DFT results

SnSi₂C₃ [P3m1, #156] was studied in DFT (LDA), where its computed maximum gap around the Fermi energy equals 0.639 eV and its computed HOMO-LUMO gap equals 0.639 eV.

Al₂GaIn₃N₆ [P3m1, #156] was studied in HSEsol, where its computed maximum gap around the Fermi energy equals 1.355 eV and its computed HOMO-LUMO gap equals 1.355 eV.

An I_Se center (next to 6 Sb) in Sc₂GeSb₂Se₇ [P-3m1, #164] (doped with 14.3% iodine) was studied in DFT (LDA), where its computed maximum gap around the Fermi energy equals 0.242 eV and its computed HOMO-LUMO gap equals 0.000 eV.

Within PBE0+D3(BJ)-ATM, N substituting for O (next to 2 Si) in TiSi2O6 [C222] (16.7% N) (remark: doubtful) is found to have a computed maximum gap around the Fermi energy of 2.942 eV.

Within HSE06@PBE, Zn₃Cd₄BeTe₈ [Pm, #6] is found to have a computed maximum gap around the Fermi energy of 1.940 eV and a computed HOMO-LUMO gap of 1.940 eV.

AlGa₂InO₆ [R3, #146] was studied in PBE0@PBE, where its computed maximum gap around the Fermi energy equals 4.731 eV and its computed HOMO-LUMO gap equals 4.731 eV.

Within HSE06@PBE, a neutral Va_Sn center in SnSi₂O₆ [C2, #5] (36-atom supercell) (remark: doubtful) is found to have a computed maximum gap around the Fermi energy of 2.697 eV.

Within hybrid DFT (HSE06), SnGe₃Si₂N₈ [Pm, #6] is found to have a computed maximum gap around the Fermi energy of 3.727 eV and a computed HOMO-LUMO gap of 3.727 eV.